{"compound": "tetragonal IrCu", "space_group": "#129", "system": "(001) slab, d_slab = 14.0 Å", "method": "r2SCAN+SOC", "density of states within about 0.2 eV of the Fermi level [states/eV per atom]": 1.005}
{"compound": "hexagonal SnAsSe3", "space_group": "#186", "system": "ultrathin sheet, N = 2 layers", "method": "r2SCAN+D3(BJ)", "density of states within about 0.2 eV of the Fermi level [states/eV per atom]": 0.509}
{"compound": "IrCo2", "space_group": "P-6m2", "system": "(11-20) surface, 3.9 Å film", "method": "HSE", "remark": "not the ground state", "density of states within about 0.2 eV of the Fermi level [states/eV per atom]": 0.232}
{"compound": "tetragonal Nb3Si2", "space_group": "#127", "system": "(100) slab, d_slab = 13.4 Å", "method": "r2SCAN-L", "density of states within about 0.2 eV of the Fermi level [states/eV per atom]": 0.656}
{"compound": "orthorhombic Ba2AuCu", "space_group": "#38", "system": "(010) slab, d_slab = 11.3 Å", "method": "LDA", "remark": "doubtful", "density of states within about 0.2 eV of the Fermi level [states/eV per atom]": 0.849}
{"compound": "trigonal CoAu2AgIn", "space_group": "#156", "system": "(11-20) slab, d_slab = 6.5 Å", "method": "HISS", "density of states within about 0.2 eV of the Fermi level [states/eV per atom]": 0.289, "spin polarisation near the Fermi level [%]": -0.94, "largest spin moment on one atom [μB]": 2.007}
{"compound": "Zn2InAl2", "space_group": "I4/mmm", "method": "r2SCAN+SOC", "density of states within about 0.2 eV of the Fermi level [states/eV per atom]": 0.241}
{"compound": "hexagonal Zr2TiNbN4", "space_group": "#187", "system": "(11-20) slab, d_slab = 4.6 Å", "method": "HSE", "density of states within about 0.2 eV of the Fermi level [states/eV per atom]": 0.556}